Formula & Space group & System & Theory & Remark & Result \\
\hline
Sn$_{6}$Ge$_{9}$Si & Cm & Vac$_{\mathrm{Sn}}$[0] (site 1 of 6), 32-atom cell, μ$_{i}$ = μ$_{i}$(pure element) & DFT (r2SCAN) & doubtful: a label or description may not fit the structure that was computed & energy of formation 1.30 eV \\
CoFe$_{2}$ & Fmmm & - & DFT-PBEsol & - & Fermi-surface average of v$_{F}$ 3.552 10⁵ m/s; spin polarisation of the electronic states near the Fermi level -30.07 %; largest local magnetic moment (spin contribution) 2.435 Bohr magnetons \\
SnSiGe$_{2}$ & Pm & Vac$_{\mathrm{Sn}}$[0] (next to 3 Ge and 1 Sn), 32-atom cell, μ$_{i}$ = μ$_{i}$(pure element) & DFT (r2SCAN) & - & energy of formation 2.40 eV \\
Cu$_{8}$CaAs$_{4}$ & I4/m & (101) slab, 3.6 Å thick layer & hybrid DFT (HSE06) & - & work function φ 4.78 eV \\
Al$_{3}$Sr$_{3}$Ge$_{2}$SbO$_{14}$ & P321 & - & DFT-PBEsol & - & calculated largest gap near E$_{F}$ 3.598 eV; calculated energy of the lowest unoccupied state relative to the highest occupied state 3.598 eV \\
NiCo$_{2}$Ru & P$\bar{6}$m2 & - & SevenNet-l3i5 (machine-learned potential) & without LO-TO splitting & highest-frequency Γ mode without LO–TO splitting 288 cm^-1 \\
Ag$_{2}$GeS$_{2}$Te & Imm2 & - & HISS & - & calculated lowest direct bandgap 1.391 eV \\
squaric acid (C$_{2}$HO$_{2}$) & - & Br$_{\mathrm{O}}$ (site 4 of 4), 1 in every 16 substituted & rev-vdW-DF2 & - & net μ$_{spin}$ per cell 1 Bohr magnetons; largest local magnetic moment (spin contribution) 0.257 Bohr magnetons \\
Ru2PtNiAl4 & P4/mmm & (110) surface, 4.3 Å film & vdW-DF3-opt1 & - & calculated energy gap 0.00 eV \\
VSe2 & P63/mmc & sheet, 1 layer & r²SCAN+D3(BJ) & - & calculated energy gap 0.00 eV \\
SbNO & Cc & - & DFT-PBEsol & - & Debye temperature from elastic constants 181.7 K \\
CoUBa$_{2}$O$_{6}$ & Fm$\bar{3}$m & - & GAM & - & V/N 15.3 Å3/atom \\
Ti$_{2}$Si$_{3}$C$_{5}$ & Cm & - & PET-OMat-S (machine-learned potential) & - & formation energy from the elements -0.11 eV atom⁻¹ \\
Pt$_{6}$Co$_{7}$ & R$\bar{3}$m & - & PBEsol+SOC & - & net magnetization 1.14 μB/atom \\
In$_{4}$PdIrBa$_{2}$ & Amm2 & (010) slab, 11.3 Å thick layer & hybrid DFT (HSE06) & - & calculated energy gap 0.00 eV \\
stibnite Sb$_{2}$S$_{3}$ & - & In$_{\mathrm{Sb}}$ (5-fold site), 1 in every 16 substituted & r²SCAN+D3(BJ) & - & cell length a 11.51 Å; unit-cell parameter b 3.821 Å; c-axis length 11.19 Å; avg. dopant–NN distance (5 neighbors) 2.593 Å; relative variation of the volume per atom 0.036 % \\